Calculations on vanadium at the Ti position in LiNbO3-type zinc metatitanate (1 in 8) with GGA-PBEsol yield a net spin moment of the cell of 1 μB and a largest spin moment on one atom of 0.759 μB. Calculations on neutral V_{Ga} (site 5 of 5) in Al2Ga5As6Sb [#160] (42-atom cell) with GGA-PBEsol (remark: doubtful: it relaxed to a cell whose proportions differ from the given one's by over 8%) yield a net spin moment of the cell of 0.247 μB and a largest spin moment on one atom of 0.035 μB.